DFT results

formula & symmetry & theory & remark & ΔH$_f$ [eV atom⁻¹] \\
\hline
Al5PSb2As2 & Cm & DFT (PBEsol) & - & -0.3 \\
Al$_2$NbNiRu$_2$ & No. 38 & HSE06 hybrid DFT & doubtful: it includes the strain energy of another functional's geometry & -0.7 \\